Formula & Functional & Remark & Result \\
\hline
Cu₃Au(111)/YOF(0001) interface & r2SCAN+rVV10 & this method failed a lab check: a work of adhesion's change between two substrates & work of separation 0.430 J/m²; work of adhesion (at most twice the metal's surface energy) 0.429 J/m²; contact angle 137 degrees \\
P31c Si3N4(10-10) on R-3m Sb2Te3(0001) & r2SCAN+rVV10 & - & work of separation 0.916 J/m²; shortest distance across 2.04 Å; interface dipole -0.123 eV \\
Cr₂O₃(0001)/Na₂Te(111) stack & r2SCAN+rVV10 & - & work of separation 1.10 J/m²; shortest distance across 2.42 Å; interface dipole 1.09 eV \\
ZrMo₂(110)/Cu(110) stack, lattice match 4 & r2SCAN+rVV10 & - & work of separation 3.82 J/m²; shortest distance across 2.38 Å; contact potential -0.660 eV \\
TaN(101̄1) (P6̄m2)/MoB₂(101̄4) stack & r2SCAN+rVV10 & - & work of separation 4.82 J/m²; shortest distance across 2.22 Å; contact potential -0.831 eV \\
ZrSi₂(010)/cubic HfO₂(111) stack & r2SCAN+rVV10 & this method failed a lab check: work of separation & work of separation 1.52 J/m² \\
Fm-3m Al(111) on R-3m KLaO2(0001) & r2SCAN+rVV10 & this method failed a lab check: work of separation & work of separation 0.282 J/m² \\
NaCl(100)/CuInSe₂(110) stack & r2SCAN+rVV10 & - & work of separation 0.299 J/m²; shortest distance across 2.70 Å; interface dipole -1.38 eV \\
CsCuO(100)/cubic HfO₂(110) stack & r2SCAN+rVV10 & - & work of separation 0.977 J/m²; shortest distance across 2.04 Å; interface dipole -1.22 eV \\
Cu₂ZnSiS₄(010)/PtS₂(0001) stack & r2SCAN+rVV10 & - & work of separation 0.501 J/m²; shortest distance across 2.26 Å; interface dipole -0.0361 eV \\
Nb(100)/TbHg(100) stack & r2SCAN+rVV10 & - & work of separation 2.80 J/m²; shortest distance across 2.98 Å; contact potential 0.253 eV \\
LaSF(001)/GaAs(100) stack & r2SCAN+rVV10 & - & work of separation 0.944 J/m²; shortest distance across 2.62 Å; interface dipole -0.278 eV \\
ScAlN₂(100) [wurtzite (11-20)]/SrMg₂Bi₂(101̄1) stack & r2SCAN+rVV10 & - & work of separation 1.04 J/m²; shortest distance across 2.05 Å; interface dipole -0.847 eV \\
Cd(101̄1)/cubic CdS(110) stack & r2SCAN+rVV10 & this method failed a lab check: work of separation & work of separation 0.675 J/m² \\
Li(111)/WN(0001) stack & r2SCAN+rVV10 & - & work of separation 4.74 J/m²; shortest distance across 1.96 Å; contact potential -4.23 eV \\
AuSn₄(010)/Cu(111) stack, lattice match 3 & r2SCAN+rVV10 & - & work of separation 1.81 J/m²; shortest distance across 2.54 Å; contact potential -0.688 eV \\